DFT results

transition-state theory on rev-vdW-DF2//r2SCAN+rVV10 predicts that the reaction W(CO)6 → W(CO)5* + CO* at a full inhibitor layer of aniline (bound by aniline → C6H6N* + ½ H2; 2.7 per nm²), less one molecule per cell, on clean (110) facet of W (1.48 nm² cell, gas at 10 Pa) (remark: not checked against measurements; from a constrained structure, not a true saddle; other bonds change too; the top may be a constrained point on the way into the layer; with estimated vibrations) has a log10(net TOF / s⁻¹) at 150 °C, without competing reactions of 2.7, a log10(net TOF / s⁻¹) at 250 °C, without competing reactions of 2.1 and a log10(net TOF / s⁻¹) at 350 °C, without competing reactions of 1.7.